crystal  system  functional  remark  log10 of the reaction probability per collision from the gas (300 °C, if the layer doesn't block it)
the reaction O2* → 2 O* on Ru(0001) precovered with 1.3 hfac per nm²  1.59 nm² cell, hfac: hexafluoroacetylacetonate  harmonic transition-state theory on optB88-vdW//rev-vdW-DF2  the same calculation in rev-vdW-DF2 missed its lab check on clean surfaces' barriers; any barrier to entering the layer is left out; no saddle was found on the path  0.0
reaction Mo(PhEt)2* → Mo(PhEt)* + PhEt* on Mo(321) precovered with 5.4 CO per nm²  1.67 nm² cell, PhEt: ethylbenzene  harmonic transition-state theory on RPBE//rev-vdW-DF2  may be too fast, as any rise to the separated fragments isn't counted  -0.6
the reaction Ir(EtCp)(cod)* → Ir(cyclo[CCH2CH2CHCHCH2CH2CH])(EtCp)* + H* on Ir(211) precovered with 1.1 (EtCp) per nm²  1.82 nm² cell, cod: 1,5-cyclooctadiene  harmonic transition-state theory on optB88-vdW//rev-vdW-DF2  the same calculation in rev-vdW-DF2 missed its lab check on clean surfaces' barriers; the barrier may be far too high, as the path may not begin at the reactant's lowest pose; the layer rearranges into a higher form than its reference, and a lower one may exist; the search may have missed a lower arrangement of the layer; any barrier to entering the layer is left out; may be too fast, as any rise to the separated fragments isn't counted  0.0